Mg<sub>12</sub>Sc<sub>2</sub>YSi (space group P2<sub>1</sub>/m, No. 11)
functional: r2SCAN
ΔE<sub>f</sub>: -0.1 eV per atom

WCu<sub>3</sub>Ac<sub>4</sub>O<sub>12</sub> (space group R-3c, No. 167)
functional: r2SCAN+U
ΔE<sub>f</sub>: -2.6 eV per atom

AuPb<sub>3</sub>K<sub>5</sub>I<sub>12</sub> (space group Pm, No. 6)
functional: r2SCAN
ΔE<sub>f</sub>: -1.1 eV per atom

barium orthoborate (space group R-3c, No. 167)
functional: r2SCAN
ΔE<sub>f</sub>: -3.0 eV per atom

ZnRu<sub>3</sub> (space group P2<sub>1</sub>/m, No. 11)
functional: r2SCAN
ΔE<sub>f</sub>: 0.1 eV per atom

KInS<sub>3</sub>H<sub>3</sub> (space group R-3, No. 148)
functional: r2SCAN+rVV10
ΔE<sub>f</sub>: -0.6 eV per atom

barium nickel trioxide (space group Pnma, No. 62)
functional: r2SCAN+U
ΔE<sub>f</sub>: -1.9 eV per atom

WTa<sub>3</sub>Sn<sub>2</sub>MgLiO<sub>16</sub> (space group P1, No. 1)
functional: r2SCAN
ΔE<sub>f</sub>: -2.6 eV per atom

Mg4N2Se (space group Fd-3m)
functional: r2SCAN+rVV10
ΔE<sub>f</sub>: -1.1 eV per atom

Tc<sub>8</sub>Ti<sub>10</sub>BaGe<sub>2</sub> (space group P4/nmm, No. 129)
functional: r2SCAN
ΔE<sub>f</sub>: -0.6 eV per atom

Ti<sub>4</sub>HfInZn<sub>12</sub>O<sub>7</sub>N<sub>11</sub> (space group Pc, No. 7)
functional: r2SCAN
ΔE<sub>f</sub>: -1.2 eV per atom

Al<sub>2</sub>TeS<sub>4</sub> (space group I4/m, No. 87)
functional: r2SCAN
ΔE<sub>f</sub>: -0.9 eV per atom

MoTeO<sub>6</sub> (space group Pc, No. 7)
functional: r2SCAN
ΔE<sub>f</sub>: -1.5 eV per atom

Pt<sub>10</sub>As<sub>3</sub>Te<sub>17</sub> (space group Pm, No. 6), nonmagnetic calculation
functional: r2SCAN
ΔE<sub>f</sub>: -0.4 eV per atom

rubidium metatitanate (space group P-1, No. 2)
functional: r2SCAN
ΔE<sub>f</sub>: -2.6 eV per atom

MgBe2Te2Se (space group P3m1)
functional: r2SCAN+rVV10
ΔE<sub>f</sub>: -0.8 eV per atom